Simulation summary

Task: estimate the r2SCAN result for PbAs2O4 (P21/c).
Answer: polaron mass for holes 4.1 mₑ